DFT results

DFT (r2SCAN) predicts that scandium rhodium germanide (Sc2Rh5Ge) in Pbam has an interband ε2 at 3 eV of 18 and an interband ε2 at 5 eV of 11.
DFT (r2SCAN) gives La3Pd8Ag in R3m an interband ε2 at 0.5 eV of 59, an interband ε2 at 0.75 eV of 42, an interband ε2 at 1 eV of 37, an interband ε2 at 1.25 eV of 28, an interband ε2 at 1.5 eV of 29 and an interband ε2 at 2 eV of 19.
DFT (r2SCAN) predicts that PaPt6In in P4/mmm has an interband ε2 at 0.5 eV of 13, an interband ε2 at 0.75 eV of 20, an interband ε2 at 1 eV of 30, an interband ε2 at 1.25 eV of 34, an interband ε2 at 1.5 eV of 34 and an interband ε2 at 2 eV of 31.
DFT (r2SCAN) gives nickel copper boride (Ni2CuB2) in P4/mbm an interband ε2 at 0.5 eV of 45, an interband ε2 at 0.75 eV of 41, an interband ε2 at 1 eV of 25, an interband ε2 at 1.25 eV of 21, an interband ε2 at 1.5 eV of 15 and an interband ε2 at 2 eV of 14.
DFT (r2SCAN) predicts that the Ta-Nb compound TaNb in P2_1/m has an interband ε2 at 0.5 eV of 80, an interband ε2 at 0.75 eV of 21, an interband ε2 at 1 eV of 12, an interband ε2 at 1.25 eV of 11, an interband ε2 at 1.5 eV of 11 and an interband ε2 at 2 eV of 11.
DFT (r2SCAN) gives the Zr-Ti-Ir compound Zr2TiIr9 in P4/mmm an interband ε2 at 3 eV of 25 and an interband ε2 at 5 eV of 12.
DFT (r2SCAN) gives Sr2Au5Ga3 in P-4m2 an interband ε2 at 3 eV of 7.2 and an interband ε2 at 5 eV of 6.7.
r²SCAN+rVV10 gives ScTe4 in P4/mcc an interband ε2 at 3 eV of 12 and an interband ε2 at 5 eV of 4.8.
DFT (r2SCAN) gives D022 HfAl3 an interband ε2 at 0.5 eV of 15, an interband ε2 at 0.75 eV of 20, an interband ε2 at 1 eV of 15, an interband ε2 at 1.25 eV of 12, an interband ε2 at 1.5 eV of 14 and an interband ε2 at 2 eV of 21.
DFT (r2SCAN) predicts that cobalt copper antimonide (CoCuSb2) in P-3m1 has an interband ε2 at 3 eV of 15 and an interband ε2 at 5 eV of 8.5.
DFT (r2SCAN) predicts that the Y-Pd-Sn compound YPdSn3 in Cmmm has an interband ε2 at 0.5 eV of 28, an interband ε2 at 0.75 eV of 27, an interband ε2 at 1 eV of 27, an interband ε2 at 1.25 eV of 31, an interband ε2 at 1.5 eV of 32 and an interband ε2 at 2 eV of 25.
DFT (r2SCAN) predicts that the Zr-Rh-In compound Zr6RhIn in R-3 has an interband ε2 at 3 eV of 14 and an interband ε2 at 5 eV of 8.6.
DFT (r2SCAN) gives the Zr-Ir-Ga compound Zr2Ir5Ga in Pbam an interband ε2 at 3 eV of 28 and an interband ε2 at 5 eV of 13.
DFT (r2SCAN) gives the In-Ga-Sn compound In2GaSn2 in C2/m an interband ε2 at 0.5 eV of 172, an interband ε2 at 0.75 eV of 108, an interband ε2 at 1 eV of 87, an interband ε2 at 1.25 eV of 56, an interband ε2 at 1.5 eV of 42 and an interband ε2 at 2 eV of 19.
DFT (r2SCAN) predicts that the Mg-Ag-In compound Mg3Ag2In3 in R32 has an interband ε2 at 0.5 eV of 126, an interband ε2 at 0.75 eV of 99, an interband ε2 at 1 eV of 68, an interband ε2 at 1.25 eV of 40, an interband ε2 at 1.5 eV of 32 and an interband ε2 at 2 eV of 32.
DFT (r2SCAN) predicts that BaAu10Al2 in Fmmm has an interband ε2 at 3 eV of 6.6 and an interband ε2 at 5 eV of 5.3.
DFT (r2SCAN) gives the Ca-Au-Zn-Ga compound Ca2Au3Zn4Ga in P-4m2 an interband ε2 at 3 eV of 4.6 and an interband ε2 at 5 eV of 5.5.
r²SCAN+rVV10 gives tin telluride (SnTe2) in P2_1/m an interband ε2 at 0.5 eV of 72, an interband ε2 at 0.75 eV of 43, an interband ε2 at 1 eV of 39, an interband ε2 at 1.25 eV of 41, an interband ε2 at 1.5 eV of 31 and an interband ε2 at 2 eV of 17.
DFT (r2SCAN) predicts that Co2Ga2Sn in P-3m1 has an interband ε2 at 3 eV of 12 and an interband ε2 at 5 eV of 15.
DFT (r2SCAN) gives lanthanum copper gold germanide (La2Cu3AuGe4) in P-4m2 an interband ε2 at 3 eV of 13 and an interband ε2 at 5 eV of 7.4.
DFT (r2SCAN) gives magnesium platinum boride (Mg3Pt4B3) in I-43d an interband ε2 at 3 eV of 15 and an interband ε2 at 5 eV of 9.0.
DFT (r2SCAN) predicts that La2NiRh in Fm-3m has an interband ε2 at 3 eV of 15 and an interband ε2 at 5 eV of 8.6.
DFT (r2SCAN) gives CaPdAuSn in F-43m an interband ε2 at 0.5 eV of 47, an interband ε2 at 0.75 eV of 39, an interband ε2 at 1 eV of 22, an interband ε2 at 1.25 eV of 19, an interband ε2 at 1.5 eV of 35 and an interband ε2 at 2 eV of 10.
DFT (r2SCAN) predicts that the V-Al compound V4Al41 in F-43m has an interband ε2 at 3 eV of 22 and an interband ε2 at 5 eV of 5.7.